With vdW-DF-cx, we obtain for monoclinic V2In2O7(110) surface (space group C2/m, #12) (15.4 Å thick film) an electron affinity of 5.45 eV. With PBEsol+DMFT, we obtain for tetragonal NiMoTi2 (space group P4/mmm, #123) a largest long-lived d-shell local moment in the paramagnetic state of 0.113 Bohr magnetons, a maximum equal-time d-shell moment of 1.738 Bohr magnetons and a m*/m_band of 1.179. Calculations on substitutional antimony on the lead site (Sb(Pb)) (next to 5 S and 1 Se) in tetragonal Pb3S2Se (space group P4/mmm, #123) (site fraction 1/12) with vdW-DF (remark: doubtful: it includes the strain energy of another functional's geometry) yield a ΔE_sub of 1.53 eV. Calculations on the neutral tellurium vacancy (V(Te)) (site 2 of 4) in monoclinic CsTe4 (space group P2_1/c, #14) (in the cesium-rich limit, using a cell of 40 atoms) with r2SCAN meta-GGA yield an E_form of -0.04 eV.